## BN in F-43m, (110) plane strained biaxially by +3%, remaining dimensions unchanged
PBE+D3 results
hole eff. mass (directional harmonic avg.): 0.547 m_e
strain energy: 31.53 meV/atom
mean biaxial stress (tension positive): 27.21 GPa

## O3-CoNaO2
mBJ results
hole eff. mass (directional harmonic avg.): 3.617 m_e

## zinc-blende GaP in F-43m
LAK results
hole eff. mass (directional harmonic avg.): 0.249 m_e
observed: hole mass 0.6 m_e (single value)

## antifluorite Na2O, at 10 gigapascals
PBE+D3(BJ) results
remark: doubtful
hole eff. mass (directional harmonic avg.): 5.832 m_e

## ordered Ge0.5Si0.5O2 in Cmmm
DFT (PBE) results
hole eff. mass (directional harmonic avg.): 1.323 m_e

## CuAu-ordered GaAlN2 in P-4m2
PBE+D3(BJ) results
hole eff. mass (directional harmonic avg.): 0.517 m_e

## ZB InP
DFT (PBE) results
hole eff. mass (directional harmonic avg.): 0.127 m_e
observed: hole mass 0.4 m_e (298 K)

## SrMg2N2 (strontium magnesium nitride) in P-3m1, (0001) plane strained biaxially by +1.6%, remaining dimensions unchanged
DFT (PBE) results
hole eff. mass (directional harmonic avg.): 0.350 m_e
mean biaxial stress (tension positive): 3.327 GPa